Compound  Space group  System  Theory  Remark  Result
non-crystalline In-Zn oxide of metal composition In:Zn = 2:1  -  O atom (bonded to 2 In and 1 Zn; to 3 In and 1 Zn without the defect; 3.10 Å from the defect) at an O vacancy (charge +2; the missing O was bonded to 3 In; nearest metals In at 2.3 Å, In at 2.7 Å, In at 2.8 Å, Zn at 2.9 Å and Zn at 3.0 Å)  r2SCAN  such values missed their lab check; a learned potential made the glass; includes a lasting rearrangement of the glass  ¹⁷O QCC (C_Q) 3.90 MHz; EFG tensor asymmetry 0.05
low-cristobalite SiO2 (101) facet terminated by single silanols at 4.9/nm²  -  N atom (in C8H21HfN2S; bonded to 2 C and Hf; one of 2 alike) of the adsorbed product of the step O-Hf(NEt2)3* + H2S → O-Hf(NEt2)2(SH)* + HNEt2 (earlier: Hf(NEt2)4 binds at O-H and loses NEt2 as HNEt2), areal coverage of 0.61 per square nanometer  r2SCAN on r2SCAN+rVV10 geometries  the product may have lower forms  ground-state Bader charge of N -1.26 e; net Bader charge of the core-ionized nitrogen atom, core-hole charge included -1.20 e; increase in the adsorbate's Bader electron population with the core hole (an overestimate of the charge transfer) 0.11; max–min spread in initial-state N 1s chemical shifts among like atoms 0.07 eV
reaction CoCl2* + Si* → CoCl* + SiCl* on Co/Si-terminated CoSi2(110)  -  -  harmonic transition-state theory on r2SCAN+rVV10//rev-vdW-DF2  the same calculation in rev-vdW-DF2 missed its lab check on barriers; the saddle is only one stage's, and another may be higher; DFT didn't follow the whole path  common logarithm of the rate constant of the forward reaction in s⁻¹ per site, at 200 °C and unit coverages 6.4; common logarithm of the rate constant of the forward reaction in s⁻¹ per site, at 300 °C and unit coverages 7.5; common logarithm of the rate constant of the forward reaction in s⁻¹ per site, at 400 °C and unit coverages 8.3; log10 of the backward rate constant in site⁻¹ s⁻¹ at 300 °C and unit coverages -6.3
bixbyite indium oxide  Ia-3  Ir-on-In substitution (IrIn), In site, CN = 6 (O), d_avg = 2.18 Å, M = 2 μB (q = +2), 1 μB (q = +1)  r2SCAN  this method missed its lab check  (+2/+1) CTL above the VBM 0.68 eV; (+2/+1) CTL below the CBM 0.99 eV
SiH4* → SiH3* + H* on W-precovered, Si-terminated tetragonal WSi2(112) (18.5 W/nm²)  -  slab cell with a surface area of 1.24 nm²  harmonic transition-state theory on rev-vdW-DF2  this method missed its lab check on clean surfaces' barriers; the surface itself rearranges; the layer rearranges into a higher form than its reference, and a lower one may exist; the layer is metastable; only an estimate, as no saddle converged  log10 of the fraction of gas-phase collisions with the surface that lead to reaction at 300 °C 0.0
a Ge vacancy near the interface of GeO2 on Ge(001)  -  0.9 Å into the Ge from interface 1, at a site bonded to 2 Ge + 2 O  HISS  one site in one model; the defect moves or rebonds away from this site; includes a wider rearrangement of the stack; the carrier is trapped on other atoms nearby; not converged with the cell's size; the same calculation in HSE06 missed its lab check  effective correlation energy U_eff at charge state -1 -0.84 eV
cubic BN (F-43m) doped with Si on 3.12% of the B sites (2.7×10²¹ cm⁻³)  -  neutral dopants in a periodic supercell, undoped r2SCAN lattice parameters, without SOC  r2SCAN  the same calculation in HSE06 missed its lab check  calculated energy gap change due to doping, between the band edges of host character -0.183 eV
Si0.5Ge0.5(100), with OH on each dimer's Si and H on its Ge, on alternate sides of the row  -  Al atom (in C2H6Al; bonded to 2 C, and to O of the surface) of the adsorbed product of the step O-H* + AlMe3 → O-AlMe2* + CH4, coverage 0.82 per nm²  HSE06 ΔSCF on r2SCAN+rVV10 geometries  not checked against measurements; one random arrangement of the alloy; the product may have lower forms  EB(Al 2p3/2) − EB(Al 2p3/2, Al bonded to 3 C in gaseous AlMe3) -0.69 eV
a shorted capacitor of polar (Pca21) Hf0.5Zr0.5O2 (001) between Mo(110) electrodes  -  8 cation planes thick, ordered alloy, bcc Mo strained to fit the film, abrupt single-domain model, polarization counted from cubic fluorite, polarized from bottom to top, with one added H atom in the bottom electrode, one per 79 Å², neutral cell, planes counted from the interface that the polarization points away from  r2SCAN+rVV10  not checked against measurements  N(EF) in cation plane 7 0.0078 per eV per cation; N(EF) in cation plane 8 0.15 per eV per cation
molybdenum mononitride  Pnma  Pd-on-Mo substitution (PdMo)  optB86b-vdW on r2SCAN geometries  not checked against measurements; the perfect host can distort, which makes this less sure  Pd impurity formation energy, referenced to bulk Pd and bulk Mo 2.93 eV
HF-mediated Sn–O bond scission in the SnO model cluster Sn(OH)-OSnOH in water  -  3 added explicit waters, c(etchant) = 1 mol/L, via initial addition of the new group to the metal  ωB97M-V/SMD//B3LYP-D4  this method missed its lab check; includes the metal's uptake of water; the metal may hold too few waters; forms with a further bridge, which can be much lower, were left out  electronic energy of the reactant complex relative to the isolated reactants -146.4 kJ mol⁻¹; electronic energy ΔE of the first TS (formation of the tin-fluorine bond) with the isolated reactants as zero -138.1 kJ mol⁻¹; electronic energy, with respect to the isolated reactants, of the intermediate with the bond unbroken and a new group other than H2O bound to the metal centre -171.4 kJ mol⁻¹; electronic energy of the post-reactive complex measured from the reactants at infinite separation -151.4 kJ mol⁻¹
HfSiO4  I41/amd  La on Hf's site next to N on O's site, in its lowest form at each charge  DD-r2SCAN  the pair may not be bound; not checked against measurements  lowest principal value of the defect elastic dipole, q = -2, Fermi energy at the valence-band maximum (expansion positive) 32.0 eV; P2 (principal elastic dipole components ordered P1 ≤ P2 ≤ P3, positive = expansive), q = -2, EF = E_VBM 32.3 eV; largest eigenvalue of the defect force-dipole tensor at charge -2, with the Fermi level at the valence band edge (positive when the defect expands the lattice) 37.8 eV
monoclinic hafnium oxide  -  Si-on-Hf substitution next to an O vacancy defect (SiHf–VO), O site, CN = 3 (Hf), d_avg = 2.08 Å, M = 1 μB (q = +1), 0 μB (q = 0), metastable at q = 0  DD-r2SCAN  one charge is never the lowest (negative U); such values missed their lab check  Franck–Condon energy EFC in final charge state +1, from the ground-state geometry of initial charge state 0 1.50 eV; dimensionless Huang–Rhys coupling constant S for the defect relaxing in charge state +1 from its charge 0 geometry 46; effective vibrational energy ħΩ of the charge +1 state along the +1/0 configuration coordinate 28 meV; Franck–Condon energy EFC in final charge state 0, from the ground-state geometry of initial charge state +1 1.13 eV; dimensionless Huang–Rhys coupling constant S for the defect relaxing in charge state 0 from its charge +1 geometry 37; effective vibrational energy ħΩ of the charge 0 state along the +1/0 configuration coordinate 25 meV
non-crystalline In-Ga oxide of metal composition In:Ga = 1:5  -  O atom (neighbours Ga at 1.88 Å (which has 5 O), Ga at 1.88 Å (4 O), Ga at 2.06 Å (5 O)), pristine, quenched model 5, 1 eV broadening, energies calibrated against the measured ZnO peak  LAK with a full core hole on r2SCAN geometries  such values missed their lab check; a learned potential made the glass  rising-edge energy at 0.25 Mb in the O K-edge absorption spectrum 532.61 eV; absorption-weighted mean photon energy ⟨E⟩ at the O K edge from 528 to 548 eV 539.09 eV; X-ray absorption peak energy Ep (O K edge, 1st of 3 peaks) 534.1 eV; photon energy of O K-edge absorption peak 2 of 3 540.5 eV; energy of the 3rd of 3 peaks in the O K-edge XAS spectrum 544.8 eV
a shorted capacitor of polar (Pca21) Hf0.5Zr0.5O2 (001) between W(110) electrodes  -  8 cation planes thick, ordered alloy, bcc W strained to fit the film, abrupt single-domain model, polarization counted from cubic fluorite, with Pt in place of the metal of the electrode's first plane at its top interface, polarized toward the top interface  TASK on r2SCAN+rVV10 geometries  not checked against measurements; an electrode reconstructed  Ez in the film (+z along the out-of-plane polarization) 8.5 MV/cm
initially bare α-Al2O3(1-102), after replacing 8.2 O per nm² by S  -  1.22 nm² slab cell  RPBE//r2SCAN+rVV10  a rebuilt layer, which a real surface needn't reach  change in the vacuum level from the unmodified surface, with potentials aligned deep in the slab 2.12 eV